Relaxed structures from a DFT study of interstitial O near the interface of amorphous Al2O3 on amorphous InGa3Zn2O8

They can include metastable forms and reference structures, such as a clean host or a free molecule. Learned potentials proposed many of the starting structures, and made any amorphous part.

A periodic cell (Al52Ga30In10O159Zn20, charge +2), relaxed in HSE06:
271
Lattice="11 0 0 0 11 0 0 0 25.3497" pbc="T T T"
Ga 8.366 3.928 0.23
O 7.881 9.384 0.22
O 0.284 9.913 0.287
In 2.524 3.901 0.427
O 5.582 7.176 0.626
Zn 7.57 0.331 0.722
Zn 3.611 0.686 0.708
Ga 9.591 9.096 0.933
Ga 5.537 5.233 0.957
Ga 3.442 7.331 0.994
O 3.683 5.464 1.138
O 8.952 5.486 1.133
O 5.813 3.206 1.211
In 10.983 6.196 1.25
O 1.521 7.724 1.189
O 8.983 2.855 1.608
O 2.991 2.312 1.682
Zn 10.926 2.887 1.686
O 3.295 10.113 1.749
O 0.359 1.006 1.76
Zn 1.45 9.699 1.897
O 8.984 10.555 2.141
O 6.28 0.365 2.189
O 0.758 4.485 2.336
O 9.867 7.8 2.32
Ga 6.04 2.104 2.624
O 5.994 5.535 2.779
Zn 8.296 6.422 2.75
O 3.948 7.813 2.752
O 7.232 8.02 3.031
Ga 10.29 0.391 3.14
Zn 8.663 3.688 3.276
Ga 5.62 7.3 3.348
Ga 2.825 2.025 3.461
Ga 3.864 9.887 3.457
In 7.284 10.015 3.458
O 0.368 9.841 3.584
O 7.272 2.457 3.948
O 4.649 2.556 3.859
Zn 4.769 4.591 3.892
O 0.936 6.734 3.875
Ga 10.7 8.086 3.951
O 2.881 0.365 4.14
Ga 1.259 4.831 4.073
O 9.998 1.835 4.285
O 8.683 5.259 4.296
Zn 2.787 7.144 4.269
O 5.428 9.755 4.393
O 1.756 2.966 4.573
O 3.101 5.226 4.667
O 8.601 10.681 4.949
O 2.961 8.914 4.999
Zn 1.601 10.33 5.086
Ga 8.299 1.526 5.208
O 5.17 7.219 5.162
Ga 5.469 2.469 5.56
O 5.889 4.272 5.614
O 10.014 8.029 5.618
Zn 10.695 2.915 5.838
O 0.511 4.703 5.811
Ga 4.609 8.841 5.955
O 6.638 1.184 6.136
In 7.789 4.995 6.189
Zn 4.784 5.857 6.406
O 8.746 2.871 6.493
In 2.431 3.871 6.498
Zn 10.723 6.339 6.559
O 4.03 2.44 6.732
In 9.073 9.561 6.68
O 0.602 10.313 6.681
O 4.513 10.431 6.979
O 7.059 9.17 7.219
O 0.95 2.469 7.421
O 1.304 7.068 7.44
Ga 6.282 10.817 7.351
O 9.155 5.762 7.464
Zn 1.568 0.628 7.661
O 3.611 5.078 7.737
O 6.29 5.998 7.655
Ga 0.852 8.764 7.739
O 4.2 8.027 7.754
O 8.824 0.25 8.077
Ga 4.423 1.906 8.437
In 8 2.202 8.442
O 10.103 8.839 8.42
Ga 3.844 9.757 8.645
O 6.094 1.138 8.701
Zn 2.835 6.698 8.653
In 6.143 7.815 8.748
O 3.118 0.725 8.864
Ga 5.417 4.815 8.921
O 2.032 9.473 8.913
O 7.093 3.965 9.051
Ga 0.342 2.702 9.172
Zn 8.756 5.082 9.193
O 9.63 3.204 9.512
O 4.464 3.279 9.648
O 5.432 9.665 9.64
O 0.206 0.875 9.729
O 1.554 3.916 9.847
Ga 9.471 7.873 9.82
Ga 9.555 10.946 9.773
O 4.846 6.275 9.958
O 7.738 7.358 9.966
Zn 1.865 0.013 10.296
O 9.992 6.214 10.38
Zn 6.277 0.208 10.538
O 8.19 1.002 10.579
O 2.046 6.885 10.588
Ga 3.046 3.327 10.801
O 9.751 9.44 10.922
In 0.684 5.373 11.154
O 2.909 9.806 11.334
O 2.43 1.728 11.512
In 9.143 2.62 11.612
Ga 4.412 6.31 11.735
Zn 7.798 6.309 11.657
Ga 2.154 8.261 11.812
O 3.506 4.642 12.029
O 5.336 0.913 12.102
O 10.934 3.573 12.105
O 8.116 4.434 12.075
O 6.041 6.844 12.436
Zn 3.619 0.166 12.48
Ga 9.807 9.039 12.724
O 10.259 1.12 12.796
Ga 1.051 1.536 12.78
O 3.454 7.452 12.914
O 8.482 7.769 12.994
O 0.602 8.318 12.964
O 0.74 5.638 13.274
Ga 6.153 1.799 13.431
O 1.94 0.067 13.537
O 5.873 3.606 13.631
Ga 6.71 8.161 13.554
O 8.002 2.179 13.653
Al 7.653 4.054 13.709
Al 0.207 4.073 13.845
Zn 3.987 4.06 13.764
O 6.623 9.943 13.873
O 1.42 2.796 14.02
Al 0.761 7.056 14.215
O 9.748 10.033 14.283
Ga 9.41 0.984 14.51
O 9.559 4.308 14.599
O 7.423 5.546 14.717
Al 3.737 7.492 14.693
O 4.154 5.684 15.005
O 5.511 1.307 15.144
O 5.676 7.552 15.1
O 3.359 9.273 15.116
O 10.267 7.282 15.207
Al 2.052 10.518 15.165
Al 9.06 5.934 15.325
O 2.103 6.872 15.295
Al 6.464 10.789 15.377
O 3.31 3.42 15.56
Al 5.849 5.714 15.592
Al 10.229 9.039 15.632
O 10.519 1.986 15.754
Al 1.551 2.555 15.812
O 0.875 4.333 15.833
O 8.08 0.391 15.871
Al 2.549 5.166 15.878
O 2.323 0.978 16.087
O 7.929 8.191 16.12
O 0.754 9.687 16.108
Al 4.808 2.653 16.19
Al 9.823 3.519 16.447
O 5.862 4.068 16.443
O 5.696 9.781 16.564
O 8.693 9.072 16.656
Al 4.022 9.405 16.746
O 9.02 5.158 16.907
Al 6.128 8.04 16.935
O 8.144 2.849 16.971
O 6.637 6.287 17.202
O 4.262 7.726 17.209
Al 7.352 4.415 17.376
Al 8.058 1.18 17.487
O 2.693 5.332 17.621
O 4.389 1.934 17.702
O 2.921 10.223 17.701
O 1.619 2.616 17.787
Al 1.202 9.627 17.912
Al 2.749 1.053 17.976
O 10.377 3.464 18.215
Al 3.008 6.976 18.222
O 1.547 7.927 18.232
O 6.631 0.581 18.322
Al 1.342 4.362 18.399
O 10.441 9.125 18.427
O 9.472 0.812 18.488
O 6.846 8.457 18.511
O 1.005 0.278 18.637
Al 0.017 1.837 18.614
O 0.226 5.715 18.603
Al 9.568 5.053 18.996
Al 7.361 6.789 18.967
Al 10.88 7.422 19.011
O 7.623 4.782 19.09
O 9.108 6.856 19.079
Al 5.238 1.541 19.245
Al 6.464 10.044 19.403
Al 9.569 10.29 19.447
O 3.495 0.937 19.714
O 4.812 9.351 19.711
O 3.594 6.784 19.841
O 6.073 2.903 20.145
O 2.01 4.271 20.112
O 6.076 6.421 20.139
O 8.049 10.031 20.232
O 0.578 1.951 20.304
Al 1.078 0.198 20.545
O 5.843 0.457 20.625
Al 6.235 4.679 20.571
O 2.153 9.746 20.594
O 9.895 4.702 20.713
O 0.31 7.457 20.726
Al 5.016 7.817 20.682
Al 3.846 10.456 20.717
Al 3.064 5.501 20.894
O 10.5 10.454 20.883
Al 1.434 3.057 21.299
O 4.479 4.584 21.424
Al 6.688 1.799 21.503
Al 0.155 5.799 21.613
Al 1.822 8.178 21.591
O 6.368 8.589 21.632
O 3.686 8.259 21.903
Al 7.726 9.598 21.928
O 8.358 2.361 21.969
O 1.92 6.282 21.975
O 7.282 4.879 22.054
Al 8.953 4.208 22.163
O 1.139 0.428 22.324
O 2.797 2.46 22.291
O 0.555 4.034 22.429
O 4.022 10.948 22.498
Al 4.249 3.377 22.693
O 9.205 9.072 22.748
Al 10.726 10.225 22.668
O 7.218 0.136 22.844
O 9.87 6.027 22.811
O 5.727 2.435 22.859
Al 2.605 0.842 23.094
O 0.911 8.855 23.062
O 5.104 6.45 23.325
Al 8.567 1.429 23.488
Al 6.667 5.792 23.451
Al 4.305 7.965 23.508
Al 5.489 10.856 23.534
Al 9.34 7.485 23.572
O 10.047 0.515 23.907
O 9.338 3.723 23.94
O 7.664 7.136 24.037
Al 0.097 3.982 24.097
O 5.496 9.182 24.127
O 4.134 3.507 24.44
O 2.972 8.039 24.645
O 2.174 0.564 24.734
Al 5.778 2.606 24.791
O 6.697 4.605 24.823
Al 1.137 8.405 24.805
O 5.178 0.885 24.919
O 7.588 1.932 24.88
O 0.976 5.174 25.021
O 10.357 7.719 25.001
O 0.591 2.614 25.09
Al 6.671 8.221 25.065
Al 0.468 0.773 25.259

A periodic cell (Al104Ga60In20O317Zn40, charge +1, net moment 1 μB), relaxed in HSE06:
541
Lattice="11 11 0 -11 11 0 0 0 25.3497" pbc="T T T"
Ga -2.631 3.928 0.229
O -3.129 9.368 0.226
O 7.861 9.365 0.222
Ga -2.632 14.939 0.212
O 0.287 9.906 0.278
O 0.277 20.908 0.281
In 2.534 3.897 0.396
In 2.529 14.899 0.406
O -5.379 7.192 0.726
O 5.598 7.189 0.667
Zn -3.455 11.314 0.694
Zn 7.511 11.301 0.692
Zn -7.397 11.683 0.674
Zn 3.605 11.69 0.686
Ga -1.412 9.09 0.922
Ga -5.456 16.238 0.94
Ga 5.542 16.241 0.948
Ga -1.42 20.09 0.924
Ga 3.456 7.333 0.973
Ga 3.428 18.331 0.989
O -2.048 5.484 1.147
O 3.688 5.463 1.116
O -2.06 16.494 1.135
O 3.685 16.466 1.127
In -0.019 6.194 1.237
O 1.525 7.717 1.176
O -5.197 14.194 1.191
O 5.791 14.186 1.205
In -0.031 17.195 1.232
O 1.505 18.72 1.183
O -2.012 2.856 1.608
O -2.024 13.863 1.595
O 0.349 1.002 1.738
Zn -0.066 2.887 1.661
O -7.72 10.13 1.747
O 0.346 12.006 1.74
O -8.019 13.31 1.667
O 2.976 13.314 1.678
Zn -0.076 13.891 1.659
O 3.29 10.127 1.75
Zn -9.56 9.694 1.888
Zn 1.449 9.691 1.885
O -2.018 10.546 2.139
O 8.974 10.543 2.142
O -4.718 11.361 2.182
O 6.271 11.353 2.199
O 0.743 4.489 2.34
O -1.126 7.801 2.321
O 0.729 15.493 2.347
O -1.132 18.8 2.323
Ga -4.958 13.102 2.608
Ga 6.043 13.098 2.62
O -7.075 7.823 2.749
O 3.939 7.818 2.745
O -5.011 5.511 2.785
Zn -2.695 6.418 2.765
O -5.014 16.523 2.775
Zn -2.702 17.42 2.756
O -3.753 8.004 3.1
O 7.239 8.007 3.087
Ga -0.711 11.391 3.127
Ga 10.287 11.39 3.122
Zn -2.327 3.681 3.277
Ga -5.39 7.291 3.297
Ga 5.612 7.293 3.33
Zn -2.331 14.68 3.269
Ga -8.179 13.027 3.448
Ga -7.153 9.893 3.455
Ga 3.856 9.891 3.459
In -3.718 10.011 3.455
In 7.284 10.009 3.468
Ga 2.821 13.027 3.457
O 0.374 9.846 3.583
O 0.366 20.844 3.585
O -6.351 13.55 3.85
O 0.943 6.739 3.887
O 7.278 13.448 3.943
O -3.73 13.45 3.941
O 4.649 13.548 3.86
Zn -6.232 15.585 3.892
Zn 4.763 15.581 3.894
O 0.945 17.743 3.9
Ga -0.293 8.091 3.952
Ga -0.298 19.088 3.955
Ga 1.256 4.832 4.072
O -8.136 11.371 4.139
O 2.874 11.368 4.143
Ga 1.254 15.836 4.078
O -0.999 1.825 4.286
O -2.311 5.245 4.308
Zn 2.799 7.144 4.273
O -1.002 12.833 4.282
O -2.317 16.246 4.296
Zn 2.801 18.148 4.293
O -5.582 9.776 4.383
O 5.42 9.755 4.398
O 1.755 2.965 4.567
O 1.753 13.966 4.573
O 3.098 5.219 4.66
O 3.098 16.218 4.668
O -2.398 10.677 4.947
O -8.046 8.93 5.008
O 2.951 8.92 5.005
O 8.597 10.672 4.963
O -5.867 7.228 5.129
Zn -9.41 10.342 5.101
Zn 1.597 10.344 5.104
O 5.136 7.215 5.15
Ga -2.702 12.521 5.206
Ga 8.301 12.518 5.21
O -0.978 8.027 5.622
Ga -5.526 13.462 5.553
Ga 5.47 13.464 5.562
O -5.107 15.269 5.612
O 5.895 15.265 5.616
O -0.986 19.027 5.625
Zn -0.302 2.911 5.846
O 0.514 4.702 5.813
Zn -0.305 13.912 5.849
O 0.514 15.703 5.819
Ga -6.386 8.857 5.947
Ga 4.598 8.841 5.962
O -4.36 12.178 6.134
O 6.636 12.175 6.129
In -3.205 4.983 6.203
In -3.206 15.985 6.191
Zn 4.79 5.858 6.415
Zn 4.794 16.867 6.388
O -2.247 2.857 6.498
In 2.434 3.869 6.499
O -2.255 13.864 6.489
In 2.429 14.862 6.509
Zn -0.266 6.34 6.567
Zn -0.271 17.341 6.573
In -1.912 9.567 6.682
In 9.09 9.566 6.702
O 0.585 10.304 6.69
O -6.962 13.449 6.728
O 4.035 13.442 6.737
O 0.58 21.304 6.691
O -6.469 10.442 6.979
O 4.516 10.434 6.985
O -3.928 9.173 7.217
O 7.072 9.173 7.238
O 0.954 2.478 7.438
Ga -4.701 10.822 7.377
Ga 6.286 10.815 7.358
O 0.945 13.473 7.434
O -1.829 5.744 7.467
O 1.306 7.067 7.473
O -1.836 16.735 7.46
O 1.314 18.071 7.455
O -4.705 6.015 7.637
O 3.605 5.087 7.735
Zn -9.488 11.611 7.729
Zn 1.499 11.611 7.749
O 3.626 16.085 7.722
O -4.71 17.004 7.661
O -6.794 8.045 7.757
O 4.202 8.036 7.768
Ga 0.853 8.763 7.764
Ga 0.846 19.761 7.767
O -2.176 11.254 8.074
O 8.849 11.254 8.095
O -0.897 8.853 8.442
Ga -6.574 12.922 8.436
Ga 4.428 12.909 8.443
In -2.987 13.218 8.456
In 8.02 13.201 8.465
O -0.897 19.837 8.453
Ga -7.149 9.779 8.645
Zn 2.849 6.695 8.691
Ga 3.845 9.77 8.657
O 6.105 12.144 8.698
O -4.896 12.163 8.705
Zn 2.86 17.706 8.659
In -4.848 7.824 8.751
In 6.154 7.818 8.776
O -8.968 9.51 8.908
O 2.027 9.506 8.921
O -7.867 11.735 8.866
O 3.129 11.732 8.885
Ga -5.571 15.83 8.947
Ga 5.419 15.822 8.905
O -3.9 3.977 9.017
O -3.899 14.982 9.075
Ga 0.357 2.728 9.196
Zn -2.235 5.097 9.212
Ga 0.344 13.734 9.199
Zn -2.242 16.123 9.222
O -1.36 3.216 9.532
O -1.377 14.207 9.508
O -5.542 9.694 9.621
O 5.442 9.676 9.643
O -6.538 14.296 9.647
O 4.474 14.287 9.648
O 0.236 0.881 9.712
O 0.232 11.869 9.689
Ga -1.43 10.943 9.769
Ga 9.576 10.955 9.799
O 1.59 14.94 9.818
O 1.569 3.936 9.878
O -6.15 6.281 9.943
Ga -1.52 7.888 9.853
Ga -1.522 18.907 9.894
O 4.844 6.294 9.97
O -3.248 7.343 9.957
O -3.241 18.32 9.972
Zn -9.091 11.043 10.336
O -0.984 6.225 10.378
Zn 1.902 11.053 10.356
O -0.959 17.236 10.357
Zn 6.284 11.22 10.547
O 2.073 6.891 10.622
Zn -4.728 11.238 10.563
O -2.795 11.997 10.572
O 8.198 12.022 10.573
O 2.086 17.919 10.592
Ga 3.068 3.345 10.836
Ga 3.054 14.329 10.807
O -1.245 9.451 10.946
O -1.222 20.474 10.968
In 0.728 16.413 11.15
In 0.69 5.382 11.186
O -8.04 9.811 11.336
O 2.934 9.806 11.354
O -8.576 12.744 11.512
O 2.436 12.744 11.544
In -1.871 13.601 11.643
In -1.858 2.619 11.654
Zn -3.198 6.323 11.679
Zn -3.165 17.311 11.734
Ga 4.408 17.325 11.726
Ga 4.441 6.351 11.773
Ga 2.166 19.288 11.85
Ga 2.194 8.259 11.868
O 3.579 4.65 12.048
O -0.05 14.576 11.975
O 3.498 15.656 12.023
O -0.072 3.57 12.136
O -2.871 4.451 12.08
O -5.678 11.989 12.1
O 5.329 11.97 12.067
O -2.816 15.452 12.148
O -4.959 6.879 12.399
O 6.073 6.899 12.426
Zn 3.691 11.114 12.538
Zn -7.367 11.181 12.52
O -0.752 1.08 12.797
Ga 1.032 1.545 12.781
Ga -1.18 9.044 12.76
O -0.675 12.139 12.836
Ga -1.154 20.094 12.814
Ga 1.118 12.522 12.868
O 3.465 18.45 12.915
O 3.489 7.468 12.98
O -2.522 7.782 13.002
O 0.618 8.315 12.966
O -2.504 18.84 12.956
O 0.617 19.315 12.972
O 0.757 5.638 13.275
O 0.659 16.636 13.283
Ga -4.806 12.84 13.435
Ga 6.159 12.823 13.418
Ga 6.748 8.231 13.549
O -9.083 11.055 13.501
Ga -4.309 8.181 13.553
O 2.03 11.076 13.597
O -2.963 13.11 13.594
O 5.882 14.631 13.588
Al -3.332 4.077 13.724
O 8.01 13.196 13.657
O -5.002 14.647 13.725
Al 0.069 15.051 13.692
Zn 4.128 4.126 13.783
O -4.396 9.964 13.837
O 6.58 10.025 13.797
Al -3.171 15.085 13.837
Zn 3.996 15.075 13.764
Al 0.211 4.09 13.897
O 1.414 2.79 14.016
O 1.322 13.869 14.069
Al 0.79 7.054 14.225
O -1.215 10.034 14.313
Al 0.706 18.053 14.26
O 9.706 10.032 14.394
Ga 9.413 11.947 14.55
O -1.456 4.359 14.626
Ga -1.548 12 14.558
O -1.445 15.02 14.595
O -3.601 5.559 14.722
Al -7.284 7.475 14.701
Al 3.796 7.523 14.823
O -3.484 16.601 14.801
O 4.224 5.714 15.028
O 4.147 16.671 14.998
O -5.348 7.545 15.075
O 5.799 7.609 15.105
O -7.689 9.267 15.079
O 3.471 9.31 15.144
Al -9.037 10.487 15.134
O -5.462 12.329 15.138
O 5.498 12.32 15.117
O -0.69 7.282 15.206
Al 2.151 10.508 15.238
O 2.128 6.861 15.292
Al 6.483 10.817 15.335
O 2.096 17.827 15.273
O -0.667 18.287 15.3
Al -1.991 6.027 15.373
Al -4.497 10.805 15.354
O 3.348 3.431 15.53
O 3.286 14.419 15.538
Al -5.176 5.692 15.595
Al -5.095 16.789 15.644
O -0.506 2.019 15.744
Al -0.736 9.034 15.671
Al 1.568 2.564 15.796
O 0.907 4.345 15.793
Al -2.219 17.496 15.754
Al 2.589 5.166 15.864
O -2.9 11.416 15.858
O 8.075 11.385 15.902
O -0.417 12.915 15.88
Al 1.492 13.54 15.863
Al 2.54 16.147 15.896
Al -1.04 19.999 15.874
O -8.712 11.963 16.042
O -3.036 7.945 16.098
O 0.808 9.669 16.103
O 2.362 12.007 16.093
O 0.874 15.303 16.1
O -2.693 19.233 16.108
O 0.65 20.687 16.055
Al 4.77 13.635 16.182
Al -6.142 13.694 16.178
Al -1.232 3.534 16.441
Al -1.099 14.584 16.4
O 5.846 15.032 16.408
O -5.288 9.769 16.511
O -5.126 15.131 16.506
O -2.328 8.929 16.57
O 5.796 9.789 16.555
Al -6.975 9.428 16.685
Al 6.641 8.208 16.777
Al 4.141 9.335 16.82
O -2.022 5.174 16.928
Al -4.881 8.015 16.897
O -1.933 16.185 16.932
O -2.817 13.871 16.957
O 8.119 13.864 16.994
O 4.162 7.621 17.056
O -4.46 6.238 17.226
O -6.766 7.75 17.166
O -4.217 17.377 17.177
Al -3.7 4.422 17.386
Al -3.591 15.415 17.373
Al -2.914 12.202 17.463
Al 8.029 12.191 17.494
O 2.667 5.295 17.613
O -8.091 10.227 17.643
O 2.726 16.36 17.627
O 2.955 10.208 17.651
O -6.606 12.934 17.661
O 4.395 12.931 17.708
O 1.618 2.605 17.754
O 1.641 13.576 17.829
Al 1.163 20.641 17.795
Al 1.228 9.609 17.912
Al -8.247 12.047 17.925
Al 2.759 12.039 17.977
O -0.607 3.478 18.19
Al 2.987 6.951 18.175
O 1.539 7.913 18.249
O -0.601 14.479 18.228
Al 2.985 18.014 18.205
O 1.52 18.976 18.223
O -0.682 20.13 18.188
O -4.356 11.591 18.295
Al 1.29 15.371 18.279
Al 1.296 4.361 18.371
O -0.551 9.134 18.391
O 6.625 11.593 18.358
O -4.167 8.45 18.468
O 6.94 8.524 18.504
O -1.525 11.816 18.492
O 9.471 11.832 18.459
Al 0.018 1.832 18.571
O 0.195 5.73 18.582
O -10.012 11.254 18.598
O 1.023 11.258 18.63
Al 0.029 12.835 18.586
O 0.229 16.755 18.586
Al -1.458 5.075 18.979
Al -3.67 6.791 18.96
Al -0.139 7.441 19.009
Al -1.416 16.07 18.968
Al -3.634 17.827 18.957
Al -0.138 18.452 18.973
O -3.404 4.78 19.101
O -1.924 6.867 19.085
O -3.381 15.791 19.09
O -1.892 17.87 19.092
Al -5.754 12.546 19.204
Al 5.233 12.527 19.251
Al -4.531 10.039 19.359
Al -1.427 10.281 19.417
Al 9.577 10.281 19.366
Al 6.473 10.037 19.458
O 4.784 9.357 19.621
O -6.181 9.363 19.683
O -7.503 11.944 19.67
O 3.498 11.916 19.714
O 3.589 6.779 19.801
O 3.571 17.82 19.825
O 1.981 4.272 20.089
O -4.942 6.428 20.145
O 6.074 6.44 20.11
O -4.927 13.911 20.116
O 1.98 15.282 20.06
O -2.954 10.017 20.2
O 8.089 10.12 20.232
O 6.057 13.903 20.154
O 0.582 1.933 20.264
O 0.561 12.928 20.3
Al -9.902 11.177 20.494
Al 1.063 11.186 20.531
Al -4.75 15.695 20.526
Al 5.011 7.837 20.62
O 2.136 9.732 20.578
O -8.804 9.76 20.599
O -5.162 11.47 20.603
Al 6.22 15.688 20.566
O -1.117 4.702 20.696
O 0.286 7.458 20.724
Al -5.984 7.842 20.675
Al 3.831 10.422 20.698
Al -7.126 10.479 20.686
O 5.833 11.452 20.652
O -1.107 15.718 20.691
O 0.303 18.507 20.688
Al 3.036 16.505 20.841
O -0.454 21.374 20.797
Al 3.057 5.5 20.857
O -0.514 10.436 20.87
Al 1.417 14.078 21.245
Al 1.42 3.049 21.267
O 4.477 4.583 21.389
O 4.459 15.599 21.409
O 6.36 8.668 21.515
Al -4.319 12.82 21.471
Al 6.68 12.809 21.5
Al 0.159 5.807 21.582
Al 1.808 8.151 21.557
Al 0.153 16.84 21.551
Al 1.832 19.165 21.551
O -4.655 8.586 21.653
O -7.314 8.233 21.907
O 3.689 8.267 21.862
Al -3.289 9.566 21.89
Al 7.727 9.612 21.891
O 1.928 6.261 21.966
O -2.647 13.353 21.97
O 8.351 13.361 21.978
O -3.715 15.878 22.031
O 1.907 17.27 21.951
O -3.728 4.877 22.057
Al -2.031 15.222 22.146
Al -2.046 4.219 22.157
O -9.883 11.431 22.284
O 1.127 11.398 22.319
O -8.21 13.455 22.261
O 2.777 13.466 22.263
O 0.534 4.009 22.41
O 0.529 15.018 22.404
O 4.003 10.942 22.488
O -6.975 10.951 22.48
Al -0.282 10.198 22.644
Al -0.269 21.204 22.605
O -1.808 9.055 22.735
Al -6.757 14.379 22.659
Al 4.229 14.384 22.672
O -1.799 20.079 22.722
O -1.123 6.016 22.802
O -3.787 11.105 22.838
O -5.272 13.446 22.838
O -1.117 17.051 22.776
O 7.218 11.127 22.856
O 5.715 13.445 22.857
O 0.913 19.852 23.046
O 0.905 8.832 23.051
Al -8.409 11.83 23.053
Al 2.589 11.848 23.065
O 5.098 6.437 23.346
O -5.916 6.41 23.444
Al -4.343 16.784 23.425
Al -4.348 5.782 23.456
Al -6.701 7.934 23.5
Al 4.294 7.945 23.464
Al -5.515 10.815 23.518
Al 5.477 10.834 23.506
Al -2.463 12.371 23.459
Al 8.552 12.4 23.479
Al -1.663 18.492 23.543
Al -1.667 7.472 23.558
O -1.668 3.741 23.946
O -0.967 11.491 23.897
O 10.046 11.5 23.88
O -1.667 14.779 23.937
O -3.336 7.115 24.048
O -3.34 18.132 24.009
Al 0.092 3.98 24.078
O 5.484 9.163 24.102
Al 0.097 14.988 24.07
O -5.535 9.163 24.163
O -6.873 14.49 24.414
O 4.117 14.48 24.428
O -8.036 8.037 24.648
O 2.975 8.037 24.628
O -8.836 11.558 24.701
O 2.17 11.579 24.717
O -4.3 4.591 24.836
Al 1.138 8.395 24.787
Al -5.221 13.595 24.762
Al 5.774 13.595 24.777
O -4.304 15.605 24.815
Al 1.13 19.404 24.785
O -5.816 11.87 24.898
O 5.191 11.861 24.91
O -3.409 12.918 24.859
O 7.589 12.92 24.879
O 0.975 5.162 25.015
O -0.649 7.712 24.995
Al 6.654 8.203 25.037
O 0.976 16.166 25.019
O -0.658 18.72 24.988
O 0.585 2.607 25.073
Al -4.343 8.199 25.066
O 0.572 13.613 25.073
Al 0.455 0.763 25.226
Al 0.456 11.77 25.232
